formula	space group	theory	remark	enthalpy of formation [eV atom⁻¹]	observed
InNa<sub>2</sub>PS<sub>4</sub>	No. 121	r2SCAN+SOC	-	-0.81	-
CdAlAsO	Pca21	MACE-MPA-0+D3(BJ) (machine-learned potential)	-	-0.97	-
Ga<sub>2</sub>In<sub>3</sub>N<sub>4</sub>As	No. 160	WC	-	-0.21	-
Y3AlO	Pm-3m	HSE06	-	-1.43	-
CoFe<sub>2</sub>	No. 164	HSE06	-	-0.27	-
Ga<sub>4</sub>Au<sub>2</sub>YCa	No. 38	AM05	doubtful: it includes the strain energy of another functional's geometry	-0.67	-
TaNb<sub>5</sub>AsBi<sub>5</sub>	No. 44	rev-vdW-DF2	doubtful: it includes the strain energy of another functional's geometry	0.31	-
WTiSSe<sub>3</sub>	No. 156	PBEsol	doubtful: it includes the strain energy of another functional's geometry	-0.85	-
SrCO3	R3m	rev-vdW-DF2	-	-2.42	SrCO3 (Pnma): formation enthalpy -1218.4 kJ/mol (298 K)
ordered Ge<sub>0.375</sub>Si<sub>0.625</sub>	No. 121	LDA	doubtful: it includes the strain energy of another functional's geometry	0.01	-
vacancy-ordered double perovskite Rb<sub>2</sub>SeBr<sub>6</sub>	-	PET-MAD-S 1.6 (machine-learned potential)	-	-1.18	-
RhV<sub>2</sub>	No. 227	RPA@PBEsol	doubtful: it includes the strain energy of another functional's geometry	-0.16	-